First-principles data

crystal & space group & theory & remark & result \\
\hline
Rb$_{2}$MgPd$_{2}$O$_{6}$ & C2/m, no. 12 & r2SCAN shifted to the HSE06 gap & - & static refractive index n(0) 2.24; optical permittivity ε$_{opt}$ 5.00; index of refraction n for 589 nm light 2.37; static electronic birefringence 0.307; Δn(589 nm) 0.380; reciprocal dispersive power 11 \\
Rb$_{4}$MnF$_{6}$ & R$\bar{3}$c, no. 167 & r2SCAN+U shifted to the HSE06 gap & - & static refractive index n(0) 1.46; optical permittivity ε$_{opt}$ 2.12; index of refraction n for 589 nm light 1.46; static electronic birefringence 0.004; Δn(589 nm) 0.004; reciprocal dispersive power 85 \\
CdPaPuO$_{6}$ & P4$_{2}$nm, no. 102 & r2SCAN shifted to the HSE06 gap & - & static refractive index n(0) 2.13; optical permittivity ε$_{opt}$ 4.53; index of refraction n for 589 nm light 2.19; static electronic birefringence 0.081; Δn(589 nm) 0.082; reciprocal dispersive power 22 \\
Na$_{2}$TiWO$_{6}$ & P4mm, no. 99 & r2SCAN shifted to the HSE06 gap & - & static refractive index n(0) 2.18; optical permittivity ε$_{opt}$ 4.74; index of refraction n for 589 nm light 2.27; static electronic birefringence 0.089; Δn(589 nm) 0.122; reciprocal dispersive power 17 \\
CsCuMnBr$_{6}$ & P1, no. 1 & r2SCAN+U+rVV10 shifted to the HSE06 gap & - & static refractive index n(0) 2.33; optical permittivity ε$_{opt}$ 5.43; index of refraction n for 589 nm light 2.48; static electronic birefringence 0.179; Δn(589 nm) 0.689; absorption threshold for vertical transitions at α = 1 μm⁻¹ 1.36 eV \\
C$_{7}$H$_{8}$Cl$_{3}$N$_{4}$ORe & P$\bar{1}$, no. 2 & r2SCAN+rVV10 shifted to the HSE06 gap & - & static refractive index n(0) 1.86; optical permittivity ε$_{opt}$ 3.44; index of refraction n for 589 nm light 1.92; static electronic birefringence 0.113; Δn(589 nm) 0.129; absorption threshold for vertical transitions at α = 1 μm⁻¹ 2.60 eV \\
C$_{17}$H$_{13}$FO$_{2}$ & P$\bar{1}$, no. 2 & r2SCAN+rVV10 shifted to the HSE06 gap & - & static refractive index n(0) 1.86; optical permittivity ε$_{opt}$ 3.47; index of refraction n for 589 nm light 1.95; static electronic birefringence 0.405; Δn(589 nm) 0.493; reciprocal dispersive power 12 \\
FrSr2AtO6 & R3, rhombohedral & r2SCAN shifted to the HSE06 gap & - & static refractive index n(0) 1.86; optical permittivity ε$_{opt}$ 3.47; index of refraction n for 589 nm light 1.92; static electronic birefringence 0.008; Δn(589 nm) 0.009; reciprocal dispersive power 15 \\
MgFe$_{3}$(PO$_{4}$)$_{3}$ & P1, no. 1 & r2SCAN+U shifted to the HSE06 gap & - & static refractive index n(0) 1.67; optical permittivity ε$_{opt}$ 2.80; index of refraction n for 589 nm light 1.72; static electronic birefringence 0.081; Δn(589 nm) 0.114; absorption threshold for vertical transitions at α = 1 μm⁻¹ 2.92 eV \\
sodium copper zinc fluoride (NaCuZnF6) & P-31c, trigonal & r2SCAN shifted to the HSE06 gap & - & static refractive index n(0) 1.56; optical permittivity ε$_{opt}$ 2.42; index of refraction n for 589 nm light 1.59; static electronic birefringence 0.063; Δn(589 nm) 0.076; reciprocal dispersive power 21 \\
BaP$_{2}$ & Pc, no. 7 & r2SCAN+rVV10 shifted to the HSE06 gap & - & static refractive index n(0) 3.06; optical permittivity ε$_{opt}$ 9.36; index of refraction n for 589 nm light 3.64; static electronic birefringence 0.436; Δn(589 nm) 0.474; absorption threshold for vertical transitions at α = 1 μm⁻¹ 1.50 eV \\
Li$_{2}$MgZnF$_{6}$ & R3, no. 146 & r2SCAN shifted to the HSE06 gap & - & static refractive index n(0) 1.41; optical permittivity ε$_{opt}$ 2.00; index of refraction n for 589 nm light 1.42; static electronic birefringence 0.003; Δn(589 nm) 0.003; reciprocal dispersive power 120 \\
NaScSiS$_{4}$ & P2$_{1}$/m, no. 11 & r2SCAN shifted to the HSE06 gap & - & static refractive index n(0) 2.26; optical permittivity ε$_{opt}$ 5.11; index of refraction n for 589 nm light 2.37; static electronic birefringence 0.114; Δn(589 nm) 0.139; reciprocal dispersive power 15 \\
CeRuS3 & Pnma & r2SCAN shifted to the HSE06 gap & - & static refractive index n(0) 4.31; optical permittivity ε$_{opt}$ 18.6; index of refraction n for 589 nm light 3.08; static electronic birefringence 0.317; Δn(589 nm) 0.514; absorption threshold for vertical transitions at α = 1 μm⁻¹ 1.15 eV \\
LiAgSe & Fddd, no. 70 & r2SCAN shifted to the HSE06 gap & - & static refractive index n(0) 2.39; optical permittivity ε$_{opt}$ 5.73; index of refraction n for 589 nm light 2.57; static electronic birefringence 0.052; Δn(589 nm) 0.085; absorption threshold for vertical transitions at α = 1 μm⁻¹ 2.96 eV \\
ordered Sr$_{0.5}$Ca$_{0.5}$Ge$_{2}$ & F$\bar{4}$3m, no. 216 & r2SCAN shifted to the HSE06 gap & The value of refractive_index_at_long_wavelengths lies beyond what a crystal can have, so it's doubtful & static refractive index n(0) 9.34; optical permittivity ε$_{opt}$ 87.2; index of refraction n for 589 nm light 1.41; absorption threshold for vertical transitions at α = 1 μm⁻¹ 0.37 eV; theoretical optical absorption onset relative to E$_{g}$ 0.10 eV; absorption threshold for vertical transitions at α = 10 μm⁻¹ 0.65 eV \\
KH$_{2}$SI & Pmma, no. 51 & r2SCAN+rVV10 shifted to the HSE06 gap & - & static refractive index n(0) 1.67; optical permittivity ε$_{opt}$ 2.78; index of refraction n for 589 nm light 1.70; static electronic birefringence 0.097; Δn(589 nm) 0.111; reciprocal dispersive power 26 \\
RbInICl & R3m, no. 160 & r2SCAN+rVV10 shifted to the HSE06 gap & - & static refractive index n(0) 1.99; optical permittivity ε$_{opt}$ 3.97; index of refraction n for 589 nm light 2.09; static electronic birefringence 0.049; Δn(589 nm) 0.058; reciprocal dispersive power 14 \\
CsK3Au2H6 & P-3m1 & r2SCAN shifted to the HSE06 gap & - & static refractive index n(0) 1.80; optical permittivity ε$_{opt}$ 3.26; index of refraction n for 589 nm light 1.90; static electronic birefringence 0.106; Δn(589 nm) 0.131; absorption threshold for vertical transitions at α = 1 μm⁻¹ 2.74 eV \\
CaSeO$_{4}$·2H$_{2}$O & C2/c, no. 15 & r2SCAN+rVV10 shifted to the HSE06 gap & - & static refractive index n(0) 1.61; optical permittivity ε$_{opt}$ 2.59; index of refraction n for 589 nm light 1.62; static electronic birefringence 0.020; Δn(589 nm) 0.022; reciprocal dispersive power 63 \\
FeSi-type RuSi & P213 & r2SCAN shifted to the HSE06 gap & - & static refractive index n(0) 5.21; optical permittivity ε$_{opt}$ 27.1; index of refraction n for 589 nm light 4.90; absorption threshold for vertical transitions at α = 1 μm⁻¹ 0.83 eV; theoretical optical absorption onset relative to E$_{g}$ 0.09 eV; absorption threshold for vertical transitions at α = 10 μm⁻¹ 0.83 eV \\
Cs2PaOCl5 & I4mm & r2SCAN+rVV10 shifted to the HSE06 gap & - & static refractive index n(0) 1.70; optical permittivity ε$_{opt}$ 2.89; index of refraction n for 589 nm light 1.72; static electronic birefringence 0.013; Δn(589 nm) 0.011; reciprocal dispersive power 43 \\
Tl3Sc2PuSe6 & C2/m & r2SCAN+rVV10 shifted to the HSE06 gap & - & static refractive index n(0) 2.87; optical permittivity ε$_{opt}$ 8.26; index of refraction n for 589 nm light 3.28; static electronic birefringence 0.056; Δn(589 nm) 0.085; absorption threshold for vertical transitions at α = 1 μm⁻¹ 1.80 eV \\
indium antimonate & I4$_{1}$md, no. 109 & r2SCAN shifted to the HSE06 gap & - & static refractive index n(0) 1.97; optical permittivity ε$_{opt}$ 3.89; index of refraction n for 589 nm light 2.03; static electronic birefringence 0.077; Δn(589 nm) 0.062; absorption threshold for vertical transitions at α = 1 μm⁻¹ 2.75 eV \\
BaYAgSeS$_{2}$ & Cmcm, no. 63 & r2SCAN+rVV10 shifted to the HSE06 gap & - & static refractive index n(0) 2.45; optical permittivity ε$_{opt}$ 6.02; index of refraction n for 589 nm light 2.61; static electronic birefringence 0.048; Δn(589 nm) 0.063; absorption threshold for vertical transitions at α = 1 μm⁻¹ 3.02 eV \\
LiCdPO4 & Pnma & r2SCAN shifted to the HSE06 gap & - & static refractive index n(0) 1.68; optical permittivity ε$_{opt}$ 2.82; index of refraction n for 589 nm light 1.69; static electronic birefringence 0.010; Δn(589 nm) 0.012; reciprocal dispersive power 65 \\
C$_{2}$H$_{8}$Br$_{2}$Si$_{2}$ & Pbca, no. 61 & r2SCAN+rVV10 shifted to the HSE06 gap & - & static refractive index n(0) 1.72; optical permittivity ε$_{opt}$ 2.97; index of refraction n for 589 nm light 1.75; static electronic birefringence 0.135; Δn(589 nm) 0.146; reciprocal dispersive power 40 \\
Sr2InReO6 & P21/c & r2SCAN shifted to the HSE06 gap & - & static refractive index n(0) 2.39; optical permittivity ε$_{opt}$ 5.71; index of refraction n for 589 nm light 1.07; static electronic birefringence 0.166; Δn(589 nm) 0.599; absorption threshold for vertical transitions at α = 1 μm⁻¹ 1.47 eV \\
MgZn3S4 & Pm & r2SCAN shifted to the HSE06 gap & - & static refractive index n(0) 2.20; optical permittivity ε$_{opt}$ 4.83; index of refraction n for 589 nm light 2.28; static electronic birefringence 0.012; Δn(589 nm) 0.013; reciprocal dispersive power 21 \\
Cs$_{6}$Po$_{2}$Se & Immm, no. 71 & r2SCAN+rVV10 shifted to the HSE06 gap & - & static refractive index n(0) 1.96; optical permittivity ε$_{opt}$ 3.83; index of refraction n for 589 nm light 2.11; static electronic birefringence 0.005; Δn(589 nm) 0.004; absorption threshold for vertical transitions at α = 1 μm⁻¹ 2.74 eV \\
La$_{4}$AsN$_{2}$Te$_{2}$ & C2/m, no. 12 & r2SCAN+rVV10 shifted to the HSE06 gap & - & static refractive index n(0) 3.26; optical permittivity ε$_{opt}$ 10.6; index of refraction n for 589 nm light 2.69; static electronic birefringence 0.678; Δn(589 nm) 0.664; absorption threshold for vertical transitions at α = 1 μm⁻¹ 0.82 eV \\
NaCaBiO$_{3}$ & C2/c, no. 15 & r2SCAN shifted to the HSE06 gap+SOC & - & static refractive index n(0) 2.36; optical permittivity ε$_{opt}$ 5.57; index of refraction n for 589 nm light 2.63; static electronic birefringence 0.187; Δn(589 nm) 0.391; absorption threshold for vertical transitions at α = 1 μm⁻¹ 2.38 eV \\